We ran DFT (r2SCAN) on ZrAu2 in I4/mmm and found that its density of electronic states at ε_F is 0.34 per eV per atom.
When NbW in P4/nmm is calculated with DFT (r2SCAN), the density of electronic states at ε_F is 0.56 per eV per atom.
When Ga2Al in Cmmm is calculated with DFT (r2SCAN), the density of electronic states at ε_F is 0.36 per eV per atom.
When SrAuGa2Ge in Imm2 is calculated with DFT (r2SCAN), the density of electronic states at ε_F is 0.32 per eV per atom.
When PbFe2PaO8 in I-4m2 is calculated with r2SCAN+U, the density of electronic states at ε_F is 0.37 per eV per atom.
When PdGeTe4 in P2/m is calculated with r2SCAN+rVV10, the density of electronic states at ε_F is 0.42 per eV per atom.
We ran DFT (r2SCAN) on Ti3NbGa2 in P-3m1 and found that its density of electronic states at ε_F is 0.68 per eV per atom.
When Ni2RhInB in P4/mmm is calculated with DFT (r2SCAN), the density of electronic states at ε_F is 0.62 per eV per atom.
We ran DFT (r2SCAN) on Fe3Ni in Immm and found that its density of electronic states at ε_F is 0.79 per eV per atom.
We ran DFT (r2SCAN) on Ba6AgAu3 in P21/m and found that its density of electronic states at ε_F is 0.64 per eV per atom.
We ran DFT (r2SCAN) on Hf3Ni5 in Cmcm and found that its density of electronic states at ε_F is 0.63 per eV per atom.
When ordered AgGa1.5Al0.5 in C2/m is calculated with DFT (r2SCAN), the density of electronic states at ε_F is 0.25 per eV per atom.
We ran DFT (r2SCAN) on SrIrAl4 in Cmcm and found that its density of electronic states at ε_F is 0.39 per eV per atom.
When CaLaPt2 in Amm2 is calculated with DFT (r2SCAN), the density of electronic states at ε_F is 0.48 per eV per atom.
We ran r2SCAN+rVV10 on MnTa2Se6 in C2/m and found that its density of electronic states at ε_F is 0.40 per eV per atom.
We ran DFT (r2SCAN) on CoSi4 in P3121 and found that its density of electronic states at ε_F is 0.29 per eV per atom.
When Sc2Pd5Al in Pbam is calculated with DFT (r2SCAN), the density of electronic states at ε_F is 0.69 per eV per atom.
We ran DFT (r2SCAN) on MnPd6In5 in Cmmm and found that its density of electronic states at ε_F is 0.32 per eV per atom.
When V6RuRh5 in P2/m is calculated with DFT (r2SCAN), the density of electronic states at ε_F is 0.65 per eV per atom.
When BaCa10Mg2 in Fmmm is calculated with DFT (r2SCAN), the density of electronic states at ε_F is 1.15 per eV per atom.
We ran DFT (r2SCAN) on Y2RhSi3 in P63/mmc and found that its density of electronic states at ε_F is 0.27 per eV per atom.
We ran DFT (r2SCAN) on La2V3Si4 in P21/c and found that its density of electronic states at ε_F is 0.41 per eV per atom.
We ran DFT (r2SCAN) on CaY3In2 in Pmma and found that its density of electronic states at ε_F is 0.45 per eV per atom.
When Ti3Nb in Pmmn is calculated with DFT (r2SCAN), the density of electronic states at ε_F is 1.14 per eV per atom.
We ran r2SCAN+rVV10 on ordered Rb0.5Li0.5IBr3 in P1 and found that its density of electronic states at ε_F is 0.10 per eV per atom.
When TiAgZn2 in P4/mmm is calculated with DFT (r2SCAN), the density of electronic states at ε_F is 0.37 per eV per atom.
We ran DFT (r2SCAN) on Pt2AlO6 in Pnnm and found that its density of electronic states at ε_F is 0.41 per eV per atom.
We ran DFT (r2SCAN) on ScPtGaSi in Cmc21 and found that its density of electronic states at ε_F is 0.26 per eV per atom.
We ran DFT (r2SCAN) on LaRhAl in P-62m and found that its density of electronic states at ε_F is 0.84 per eV per atom.
We ran DFT (r2SCAN) on Cu3Pd3Se8 in R-3m and found that its density of electronic states at ε_F is 0.60 per eV per atom.
When ordered PtIn0.5Ga0.5 in P21/m is calculated with DFT (r2SCAN), the density of electronic states at ε_F is 0.24 per eV per atom.
We ran DFT (r2SCAN) on La2Mg4FeRh in Amm2 and found that its density of electronic states at ε_F is 0.58 per eV per atom.